LAK on r2SCAN geometries predicts that a Ga atom (bonded to 4 O; 3.12 Å from the defect) at an O vacancy (charge +2; the missing O was bonded to 3 Ga; nearest metals Ga at 2.1 Å, Ga at 2.2 Å, Ga at 3.0 Å, Ga at 3.1 Å and Ga at 3.3 Å) in non-crystalline Ga2O3 (remark: such values missed their lab check; a learned potential made the glass) has a quadrupole coupling C_Q of ⁷¹Ga of -16.6 MHz.